| compound | space group | functional | bulk modulus [GPa] |
|---|---|---|---|
| Ti2WAl5 | Pmmm | HSE06 hybrid DFT | 136 |